{"formula": "BaBe2N2", "sg": "I4/mcm", "xc": "PET-OMAD-S (machine-learned potential)", "Voigt–Reuss–Hill shear modulus [GPa]": 64.02, "E_VRH [GPa]": 158.2, "C11 [GPa]": 232.2, "C12 [GPa]": 126.1, "C13 [GPa]": 30.05, "C33 [GPa]": 134.3}